formula  case  method  net magnetic moment μ [Bohr magnetons per atom]
Al₅Fe₆Mn  (010) thin film, approximately 12 Å thick, {110} in cubic notation, with gallium replacing the outermost aluminum  GGA-PBEsol  0.60